First-principles data

Formula; Symmetry; Theory; Result; experiment
Be2Cl5Cs; P31m, #157; r²SCAN+rVV10; "mass density 2.84 g cm⁻³; formation energy ΔE_cp relative to the most competing phases -3 meV/atom; cohesive energy 3.81 eV atom⁻¹"; -
CN3Ta2Ti2; R-3m, #166; r2SCAN meta-GGA; "mass density 10.36 g cm⁻³; formation energy ΔE_cp relative to the most competing phases 73 meV/atom; cohesive energy 7.32 eV atom⁻¹; total DOS at the Fermi energy 0.35 per eV per atom"; -
InNRh3; Pm-3m, #221; r2SCAN meta-GGA; "mass density 10.64 g cm⁻³; cohesive energy 4.80 eV atom⁻¹; total DOS at the Fermi energy 0.747 per eV per atom"; -
cubic Cs3Sb; Fm-3m; r²SCAN+rVV10; "mass density 4.61 g cm⁻³; formation energy ΔE_cp relative to the most competing phases 5 meV/atom; cohesive energy 1.86 eV atom⁻¹"; density = 4.4 g/cm³ (cubic)
KS2Y; R-3m, #166; r2SCAN meta-GGA; "mass density 3.08 g cm⁻³; formation energy ΔE_cp relative to the most competing phases -210 meV/atom; cohesive energy 4.91 eV atom⁻¹"; -
K3Lu(BO3)2; P-3m1; r2SCAN meta-GGA; "mass density 3.88 g cm⁻³; formation energy ΔE_cp relative to the most competing phases -34 meV/atom; cohesive energy 5.71 eV atom⁻¹"; -
O3W; Cc, #9; r2SCAN meta-GGA; "mass density 5.70 g cm⁻³; cohesive energy 6.41 eV atom⁻¹"; O3W (P21/c): density = 7.16 g/cm³ (specific gravity), cohesive energy = 2439.8 kJ/mol (enthalpy of atomisation at 298.15 K)
CsNaPb2Te3; R3m, #160; r2SCAN meta-GGA; "mass density 5.90 g cm⁻³; formation energy ΔE_cp relative to the most competing phases 55 meV/atom; cohesive energy 2.79 eV atom⁻¹"; -